Compound & Symmetry & Case & Functional & Remark & Result \\
\hline
Al$_8$Mo$_3$ & #12 & Ga-on-Al substitution (GaAl) (site 4 of 4), 1 in 24 & r2SCAN meta-GGA & doubtful: the average over energy may be far from the value at the Fermi level itself, and can even change the other way & average DOS within approximately ±0.4 eV of the Fermi level 0.167 states/eV per atom \\
FeYGe$_2$ & #166 & neutral vacancy on the Y sublattice (VY), 32-atom cell & DFT (PBEsol) & not the ground state; doubtful & average DOS within approximately ±0.4 eV of the Fermi level 0.725 states/eV per atom; spin polarisation of the electronic states near the Fermi level -5.27 %; cell spin magnetic moment 1.502 μ_B; largest local spin magnetic moment μ$_{spin}$ 1.720 μ_B \\
La$_5$Sb$_3$Br & #193 & - & DFT (PBEsol) & - & average DOS within approximately ±0.4 eV of the Fermi level 0.757 states/eV per atom \\
Ru$_6$CaP$_4$ & #187 & - & HISS & - & average DOS within approximately ±0.4 eV of the Fermi level 0.314 states/eV per atom \\
InCa$_3$NSb$_2$ & #71 & Si-on-Sb substitution (SiSb), 1 in 10 & HSE06 hybrid DFT & - & average DOS within approximately ±0.4 eV of the Fermi level 0.219 states/eV per atom \\
CdZnHfMg & #47 & - & HSE06 hybrid DFT & - & average DOS within approximately ±0.4 eV of the Fermi level 0.308 states/eV per atom \\
Cu$_2$Ag$_3$La$_2$ & #12 & - & DFT-LDA & - & average DOS within approximately ±0.4 eV of the Fermi level 0.634 states/eV per atom \\
ZrScN$_2$ & #166 & C-on-N substitution (CN), 1 in 14 & r2SCAN+D3(BJ)-ATM & - & average DOS within approximately ±0.4 eV of the Fermi level 0.216 states/eV per atom \\
IrLaCa & #62 & Sr-on-Ca substitution (SrCa), 1 in 8 & vdW-DF-C09 & - & average DOS within approximately ±0.4 eV of the Fermi level 0.605 states/eV per atom \\
Zr$_6$HfMg & #123 & neutral Mg on the Zr site (MgZr) (next to 4 Hf and 8 Zr), 32-atom cell & r2SCAN meta-GGA & - & average DOS within approximately ±0.4 eV of the Fermi level 1.141 states/eV per atom \\
Ga$_4$BiTa$_7$C$_4$ & #8 & close pair & HSE06 hybrid DFT & - & average DOS within approximately ±0.4 eV of the Fermi level 0.282 states/eV per atom \\
Ni$_4$Hf$_3$Si$_4$ & #71 & neutral vacancy on the Hf sublattice (VHf) (12-fold site), 33-atom cell & DFT (PBEsol) & - & average DOS within approximately ±0.4 eV of the Fermi level 0.496 states/eV per atom \\
Mo$_8$TaTi$_3$ & #71 & Pb-on-Mo substitution (PbMo) (next to 9 Mo, 2 Ta and 3 Ti), 1 in 24 & AM05 & - & average DOS within approximately ±0.4 eV of the Fermi level 0.769 states/eV per atom \\
RuCo2Ni & P-6m2 & - & r2SCAN meta-GGA & - & average DOS within approximately ±0.4 eV of the Fermi level 0.991 states/eV per atom; spin polarisation of the electronic states near the Fermi level -26.94 %; largest local spin magnetic moment μ$_{spin}$ 1.918 μ_B \\
Ga$_2$Co$_{21}$B$_6$ & #225 & - & r2SCAN meta-GGA & - & average DOS within approximately ±0.4 eV of the Fermi level 0.934 states/eV per atom; spin polarisation of the electronic states near the Fermi level -59.83 %; largest local spin magnetic moment μ$_{spin}$ 2.076 μ_B \\
Co$_9$GdSi$_2$ & #141 & Pd-on-Co substitution (PdCo) (12-fold site), 1 in 18 & DFT (PBEsol) & - & average DOS within approximately ±0.4 eV of the Fermi level 1.189 states/eV per atom; spin polarisation of the electronic states near the Fermi level -35.39 %; cell spin magnetic moment 30.53 μ_B; largest local spin magnetic moment μ$_{spin}$ 6.854 μ_B \\